Computed values

Formula & Space group & Case & Method & Median mean free path of heat-carrying phonons [nm] & Median group speed of heat-conducting phonon modes [km s⁻¹] & Thermal-conductivity-weighted median phonon lifetime [ps] \\
\hline
lead dioxide & C2/m & T/K = 600 & DFT-r2SCAN & 18 & 2.1 & 7.7 \\